{"compound": "zinc-blende AlAs", "space_group": "F-43m", "system": "vacancy of As, in its lowest form at each charge", "method": "hybrid DFT (HSE06)", "remark": "not checked against measurements", "diagonal component of the isotropic elastic dipole tensor, P11 = P22 = P33 (charge state +1, EF at VBM, positive for lattice expansion) [eV]": -5.5}
{"compound": "isolated Mn⁰–Br⁰ atom pair", "system": "lowest-energy state found, zero impact parameter, as a function of c.m. collision energy", "method": "scalar-relativistic PBE0", "remark": "not checked against measurements", "minimum approach distance at an energy of 1 eV [Å]": 1.761, "minimum approach distance at an energy of 3 eV [Å]": 1.676, "minimum approach distance at an energy of 10 eV [Å]": 1.505, "minimum approach distance at an energy of 30 eV [Å]": 1.289, "minimum approach distance at an energy of 100 eV [Å]": 1.024, "minimum approach distance at an energy of 300 eV [Å]": 0.796}
{"compound": "zinc-blende gallium(III) arsenide", "system": "O-for-As substitution (O_As), charge state 0, total spin 1/2, approximate point group C3v", "method": "DD-PBE0 on HSE06 geometries", "remark": "this charge is never the stable one", "net spin magnetization summed over all As sites [electrons]": 0.34, "net spin magnetization summed over all Ga sites [electrons]": 0.58, "net spin magnetization summed over all O sites [electrons]": 0.08}
{"compound": "gaseous ZnFCl⁺", "system": "doublet, cation of: chlorofluorozinc", "method": "ωB97X-D3(BJ)", "distance between Zn and F [Å]": 1.710, "distance between Zn and Cl [Å]": 2.257, "angle subtended at Zn by Cl and F [deg]": 180}
{"compound": "reaction SiFClI2(g) → SiFI2(g) + Cl(g)", "method": "ωB97M-V//ωB97X-D3(BJ)", "remark": "not checked against measurements", "BDE at 0 K [eV]": 4.60}
{"compound": "adsorbate-free monoclinic HfO2(001) surface", "system": "ordered monolayer of the amine C8H19N (R-NH2 → RNH2*, R = octyl), Γ = 3.79 molecules nm⁻², 1/cell", "method": "rev-vdW-DF2", "remark": "not checked against measurements", "monolayer formation energy per molecule from the uncoated substrate and the vapor (negative values favorable) [eV]": -2.15, "energy change per unit area on reaction of the gas with the uncoated surface (negative if energy is released) [eV/nm²]": -8.1}
{"compound": "aqueous [CdCl2(H2O)4]", "system": "octahedral, singlet", "method": "ωB97M-V/SMD//B3LYP-D4 with 12 explicit outer waters", "combined IAO charge of all outer-sphere H2O molecules [e]": 0.10}
{"compound": "amorphous oxide with a metal composition of In:Ga:Zn = 1:1:4", "system": "O atom (neighbours Zn at 1.90 Å (which has 3 O), Zn at 1.97 Å (4 O), Zn at 1.98 Å (4 O), Zn at 2.25 Å (5 O); 2.46 Å from the defect) at interstitial H (charge 0; as H on metal; nearest metals Zn at 1.7 Å, In at 2.0 Å, Zn at 2.7 Å, In at 2.8 Å and Zn at 3.2 Å)", "method": "HSE06 on r2SCAN geometries", "remark": "a learned potential made the glass; the structure isn't a minimum in HSE06; this form is never the stable one in HSE06", "contact hyperfine parameter for O-17 [MHz]": -16.1, "smallest-magnitude ¹⁷O A-tensor principal component [MHz]": 13.2, "¹⁷O hyperfine principal value (intermediate in magnitude) [MHz]": 13.6, "largest-magnitude principal value of the ¹⁷O hyperfine tensor [MHz]": -75.0}
{"compound": "gaseous tris(diethylamido)gallium (Ga(NEt2)3)", "system": "Ga atom (bonded to 3 N), free molecule", "method": "r2SCAN ΔSCF on r2SCAN+rVV10 geometries", "remark": "its lab check passed, but lacked some of these elements", "ΔBE(Ga 2p3/2) relative to Ga bonded to 3 C in GaMe3(g) [eV]": -0.75, "initial-state part of the Ga 2p3/2 shift (relative to Ga bonded to 3 C in gaseous GaMe3) [eV]": -0.25, "final-state (screening) part of the Ga 2p3/2 shift (relative to Ga bonded to 3 C in gaseous GaMe3) [eV]": -0.50}
{"compound": "gaseous CClBr2I⁻", "system": "doublet, anion of: dibromochloroiodomethane", "method": "ωB97X-D3(BJ)", "Hirshfeld spin density on each bromine atom": 0.07, "Hirshfeld spin density on I": 0.43}
{"compound": "amorphous InGaZnO4 of low density (4.75 g/cm³)", "system": "O atom (bonded to 3 In; 3.05 Å from the defect) at an O vacancy holding one H (charge +1; as H on metal; the missing O was bonded to 3 In; nearest metals In at 2.0 Å, In at 2.2 Å, In at 2.3 Å, Ga at 3.2 Å and Zn at 3.6 Å)", "method": "DFT (r2SCAN)", "remark": "not checked against measurements; a learned potential made the glass; without the cell's charged background, about 0.2 eV higher per unit of positive charge; with the core hole its sign may differ", "O 1s binding energy shift in the initial-state approximation, relative to the O mean in the pristine film [eV]": -0.02, "initial-state ΔBE(O 1s) vs. the same atom without the defect [eV]": 0.25}
{"compound": "β-Si3N4(0001) terminated with 6.0 NH2 and 6.0 NH groups per nm²", "system": "reaction N-H* + HfCl4 → N-HfCl3* + HCl (first ligand exchange), 1.50 nm² surface cell", "method": "RPBE//r2SCAN+rVV10", "remark": "not checked against measurements", "energy of reaction between isolated reactants and isolated products [eV]": 0.83, "energy change from the separated reactants to the separated products, at the energetically preferred site found [eV]": 0.59, "reaction energy from separated reactants to adsorbed products, before desorption [eV]": 0.87, "energy needed to release the adsorbed product into the gas phase [eV]": -0.04}
{"compound": "HCl adsorbed on amorphous Si2N2O with 1.7 NH2, 3.4 OH and 3.4 NH per nm²", "system": "coverage 0.85 per nm², intact", "method": "r2SCAN+rVV10", "remark": "not checked against measurements; one small patch, and a learned potential made the glass; the surface is metastable, as it has a lower form; at best metastable, as a reacted form is lower in r2SCAN+rVV10", "E_ads (negative for stable adsorption) [eV]": -0.59}
{"compound": "aqueous conversion of [HfCl2(OH)2(H2O)2] (distorted octahedral, singlet) to [HfCl2(OH)2(H2O)3] (capped octahedral, singlet)", "system": "reaction balanced with liquid water", "method": "ωB97M-V/SMD//B3LYP-D4 with no outer waters", "remark": "not checked against measurements", "standard Gibbs free energy change at 25 °C [kJ mol⁻¹]": 26.2}
{"compound": "Mo(N(CH3)2)4 adsorbed on Mo(110) precovered with 9.1 O per nm²", "system": "1.75 nm² cell", "method": "r2SCAN+rVV10//rev-vdW-DF2", "remark": "the same calculation in rev-vdW-DF2 missed its lab check on clean surfaces; an adsorbed state may be short-lived", "shift in adsorption energy vs. the clean surface (positive if weaker) [eV]": 0.57}
{"compound": "HF2⁻-mediated Hf–O bond scission in the HfO2 model cluster Hf(OH)3-OHf(OH)3 in water", "system": "2 additional explicit H₂O, etchant at 1 mol L⁻¹, path starting with binding of the new group at the metal center", "method": "ωB97M-V/C-PCM//B3LYP-D4", "remark": "this method missed its lab check; the change with temperature is unreliable; the metal has fewer neighbors than in many solids, so may react far more easily than its film; the metal may hold too few waters; ωB97M-V's barriers on metals are below measured ones; forms with a further bridge, which can be much lower, were left out", "log10 k (Eyring, per bond, k in s⁻¹, 80 °C, 1 M etchant)": 1.9}